r2SCAN+SOC run on Ir5 Nb4 Zn1(101) in P4/mmm, 8.5 Å thick finished: calculated VBM–CBM gap = 0.00 eV
DFT-PBEsol run on P1 Sc5 Se4(100) in I4/m, 17.0 Å thick finished: E_vac − EF = 3.06 eV